DFT results

Q: What does DD-r2SCAN + one-dimensional multiphonon theory with HSE06 coupling give for molybdenum incorporated on the tin sublattice (MoSn) in tetragonal rutile SnO2 (spin state with total moment 1 μB for defect charge +1 and 2 μB for defect charge 0) (remark: other routes probably dominate; such values missed their lab check badly, and real capture can be far faster)?
A: The electron-capture cross section of the +1 charge state at 300 K, direct multiphonon process is 4.6e-20 cm².

Q: What does HISS + one-dimensional multiphonon theory with HSE06 coupling give for silicon incorporated on the yttrium sublattice (SiY) in bixbyite Y2O3 (on Y bonded to 6 O at 2.28 Å on average, magnetization 1 μB per cell at charge 0 and 0 μB per cell at charge -1, not the lowest-energy form at charge -1) (remark: one charge is never the lowest (negative U); a lower electronic state was found; such values missed their lab check badly, and real capture can be far faster)?
A: The electron-capture cross section of the 0 charge state at 300 K, direct multiphonon process is 1.1e-16 cm².

Q: What does HSE06 + one-dimensional multiphonon theory give for an aluminum–nitrogen divacancy (VAl–VN) in AlN (spin magnetic moments of 1 and 0 μB in charge states +3 and +2, respectively, metastable in charge state +2) (remark: the spin is unsure; may be a broken-symmetry spin state; the carrier changes its orbital on the way; the repulsion is overstated; such values missed their lab check badly, and real capture can be far faster)?
A: The hole capture cross-section σp at 300 K via direct multiphonon emission, defect charge q = +2 before capture is 2.1e-21 cm², the hole capture cross-section σp at 150 K via direct multiphonon emission, defect charge q = +2 before capture is 4e-23 cm², the hole capture cross-section σp at 450 K via direct multiphonon emission, defect charge q = +2 before capture is 1.4e-20 cm², the Cp (300 K, direct multiphonon capture, defect charge q = +2 before capture) is 1.9e-14 cm³/s and the activation energy of the hole capture cross section near 300 K for charge state +2 is 0.13 eV.

Q: What does HSE06 + one-dimensional multiphonon theory give for tungsten incorporated on the indium sublattice paired with a vacancy on the gallium sublattice (WIn–VGa) in monoclinic ZnGaInO4 in #10 (cation-ordered model, 6-fold O-coordinated In site, mean neighbour distance 2.19 Å, spin moment 1 μB at charge +1 and 0 μB at charge 0, higher-energy local minimum at charge +1) (remark: the same atoms are lower as another defect; the carrier changes its orbital on the way; other routes probably dominate; such values missed their lab check badly, and real capture can be far faster)?
A: The electron-capture cross section of the +1 charge state at 300 K, direct multiphonon process is 1.3e-17 cm², the electron-capture cross section of the +1 charge state at 150 K, direct multiphonon process is 2.3e-18 cm², the electron-capture cross section of the +1 charge state at 450 K, direct multiphonon process is 3.5e-17 cm², the electron trapping coefficient at 300 K via direct multiphonon emission, trap charge state +1 prior to capture is 2.9e-10 cm³/s and the local Arrhenius activation energy of the electron-capture cross-section σn at about 300 K, trap charge +1 before capture is 0.07 eV.

Q: What does HSE06 + one-dimensional multiphonon theory give for sodium incorporated on the indium sublattice (NaIn) in cubic In2O3 (In sublattice position coordinated by 6 O atoms, mean separation 2.18 Å, total spin magnetization 1 μB (charge state -1), 0 μB (charge state -2)) (remark: one charge is never the lowest (negative U); the host also self-traps holes; from an extrapolated curve; near or past the s-wave limit, so it only shows fast capture; such values missed their lab check badly, and real capture can be far faster)?
A: The hole capture cross-section σp at 300 K via direct multiphonon emission, defect charge q = -2 before capture is 3.4e-13 cm², the hole capture cross-section σp at 150 K via direct multiphonon emission, defect charge q = -2 before capture is 5.4e-13 cm², the hole capture cross-section σp at 450 K via direct multiphonon emission, defect charge q = -2 before capture is 2.7e-13 cm², the Cp (300 K, direct multiphonon capture, defect charge q = -2 before capture) is 1.8e-06 cm³/s and the activation energy of the hole capture cross section near 300 K for charge state -2 is -0.02 eV.

Task: estimate the HISS + one-dimensional multiphonon theory with HSE06 coupling result for nickel incorporated on the boron sublattice (NiB) in cubic BN in #216 (spin state with total moment 2 μB for defect charge +1 and 3 μB for defect charge 0) (remark: such values missed their lab check badly, and real capture can be far faster).
Answer: hole capture cross-section σp at 300 K via direct multiphonon emission, defect charge q = 0 before capture 1.3e-14 cm²

Q: What does HSE06 + one-dimensional multiphonon theory give for an arsenic self-interstitial (As_i) in GaAs (spin magnetic moments of 0 and 1 μB in charge states +1 and 0, respectively, metastable in charge state 0) (remark: one vibration describes it poorly; other routes probably dominate; such values missed their lab check badly, and real capture can be far faster)?
A: The electron-capture cross section of the +1 charge state at 300 K, direct multiphonon process is 2.4e-17 cm², the electron-capture cross section of the +1 charge state at 150 K, direct multiphonon process is 7.2e-20 cm², the electron-capture cross section of the +1 charge state at 450 K, direct multiphonon process is 1.3e-16 cm², the electron trapping coefficient at 300 K via direct multiphonon emission, trap charge state +1 prior to capture is 1.1e-09 cm³/s and the local Arrhenius activation energy of the electron-capture cross-section σn at about 300 K, trap charge +1 before capture is 0.14 eV.

Q: What does HSE06 + one-dimensional multiphonon theory give for tungsten incorporated on the hafnium sublattice (WHf) in orthorhombic HfO2 in #29 (spin state with total moment 0 μB for defect charge -4 and 1 μB for defect charge -5) (remark: one charge is never the lowest (negative U); an unsure charge correction; the repulsion is overstated; such values missed their lab check badly, and real capture can be far faster)?
A: The electron-capture cross section of the -4 charge state at 300 K, direct multiphonon process is 1.3e-23 cm², the electron-capture cross section of the -4 charge state at 450 K, direct multiphonon process is 3.2e-22 cm², the electron trapping coefficient at 300 K via direct multiphonon emission, trap charge state -4 prior to capture is 1.1e-16 cm³/s and the local Arrhenius activation energy of the electron-capture cross-section σn at about 300 K, trap charge -4 before capture is 0.22 eV.

Task: estimate the r2SCAN + one-dimensional multiphonon theory with HSE06 coupling result for zinc incorporated on the titanium sublattice (ZnTi) in anatase (TiO2) (spin state with total moment 1 μB for defect charge +1 and 0 μB for defect charge 0) (remark: the same atoms are lower as another defect; other routes probably dominate; such values missed their lab check badly, and real capture can be far faster).
Answer: electron-capture cross section of the +1 charge state at 300 K, direct multiphonon process 3.5e-22 cm²

Q: What does HISS + one-dimensional multiphonon theory with HSE06 coupling give for silicon incorporated on the hafnium sublattice paired with a vacancy on the oxygen sublattice (SiHf–VO) in ZrHfO4 in #7 (on the O sublattice with 2 Hf and 1 Zr neighbours, average bond length 2.11 Å, total magnetization 0 μB for q = 0 and 1 μB for q = -1, in a metastable structure at q = 0) (remark: one vibration describes it poorly; near or past the s-wave limit, so it only shows fast capture; such values missed their lab check badly, and real capture can be far faster)?
A: The electron-capture cross section of the 0 charge state at 300 K, direct multiphonon process is 1.3e-13 cm².

Q: What does r2SCAN + one-dimensional multiphonon theory with HSE06 coupling give for Si on C's site next to interstitial F in 4H-SiC in P63mc (on the quasi-cubic site of C, net spin 0 μB at charge +3 and 1 μB at charge +2) (remark: one charge is never the lowest (negative U); the carrier changes its orbital on the way; the repulsion is overstated; such values missed their lab check badly, and real capture can be far faster)?
A: The hole capture cross-section σp at 300 K via direct multiphonon emission, defect charge q = +2 before capture is 1.2e-22 cm².

Q: What does r2SCAN + one-dimensional multiphonon theory with HSE06 coupling give for a substitutional silver dopant (AgC) in cubic diamond (C) (spin state with total moment 1 μB for defect charge +2 and 2 μB for defect charge +1) (remark: the spin is unsure; the carrier changes its orbital on the way; from an extrapolated curve; such values missed their lab check badly, and real capture can be far faster)?
A: The hole capture cross-section σp at 300 K via direct multiphonon emission, defect charge q = +1 before capture is 1.6e-18 cm².